First-principles data

1. K₃Nb₂O₆F (I4/mmm, #139): HSE06 theoretical least direct gap 3.89 eV, theoretical band gap with spin-orbit coupling 2.98 eV